Computed values

At the PBE+D3(BJ) level, neutral antisite S on the W sublattice (S(W)) (site 2 of 4) in W4S5Te3 in Pm, #6 (24-atom simulation cell, with respect to the elemental phases) shows a formation energy of 4.83 eV. At the rSCAN level, a neutral vacancy on the Se sublattice (V(Se)) in NaGaSe2 in I4/mcm, #140 (32-atom simulation cell, with respect to the elemental phases) (remark: doubtful: it includes the strain energy of another functional's geometry) shows a formation energy of 2.82 eV. According to PBEsol, a neutral vacancy on the Sn sublattice (V(Sn)) in rock-salt SnTe in Fm-3m, #225 (32-site supercell, μ_Sn at the Sn-rich limit) (remark: doubtful) has a formation energy of 1.06 eV. According to LDA, a neutral vacancy on the S sublattice (V(S)) in In4Se3S in P3m1, #156 (32-atom simulation cell, with respect to the elemental phases) (remark: doubtful: it includes the strain energy of another functional's geometry) has a formation energy of 2.77 eV. According to LDA, a neutral vacancy on the Mo sublattice (V(Mo)) in WMoO4 in P-6m2, #187 (24-atom simulation cell, with respect to the elemental phases) (remark: doubtful: it includes the strain energy of another functional's geometry) has a formation energy of 6.75 eV. At the SCAN level, a neutral vacancy on the Ge sublattice (V(Ge)) (5-fold site) in Hf3Ge3N8 in Imm2, #44 (28-atom simulation cell, with respect to the elemental phases) (remark: doubtful: it includes the strain energy of another functional's geometry) shows a formation energy of 3.49 eV. At the PBE+rVV10L level, a neutral vacancy on the Sb sublattice (V(Sb)) (site 3 of 3) in BiSb3Te6 in Cm, #8 (30-atom simulation cell, with respect to the elemental phases) (remark: doubtful: it includes the strain energy of another functional's geometry) shows a formation energy of 1.13 eV. According to SevenNet-l3i5 (machine-learned potential), a neutral vacancy on the Si sublattice (V(Si)) (next to 3 Ge and 1 Si) in SiGe in Pmc21, #26 (24-site supercell, μ_Ge at the Ge-rich limit) has a formation energy of 1.98 eV. According to LDA, neutral H at an interstitial site (H(i)) in SnGe3 in P3m1, #156 (32-site supercell, μ_Sn at the Sn-rich limit) has a formation energy of 0.89 eV. According to PBEsol, a neutral Mg vacancy (next to 4 Ga, 4 K and 6 Mg) in K2Mg3Ga3 in R3m (32-atom cell, from the pure elements) has a formation energy of 0.07 eV. According to MACE-MPA-0 (machine-learned potential), a neutral vacancy on the C sublattice (V(C)) in Ti4CN3 in P4/mmm, #123 (32-atom simulation cell, with respect to the elemental phases) has a formation energy of 1.12 eV. At the PBE level, neutral Li at an interstitial site (Li(i)) in In2GaAlO6 in P-6m2, #187 (30-atom simulation cell, with respect to the elemental phases) shows a formation energy of 0.32 eV.